First-principles data

When CdPd2Zn [Fm-3m] is calculated with SCAN, the D(E) averaged from about 0.2 eV below to about 0.2 eV above EF is 0.387 states/eV per atom and the average Fermi velocity is 8.359 10⁵ m/s.
We ran DFT (PBEsol) on Sr2CaBi2 [No. 36] (+2% equibiaxial strain in (001)) and found that its strain energy is 3.764 meV/atom and its ⟨σ∥⟩ (tension positive) is 0.826 GPa.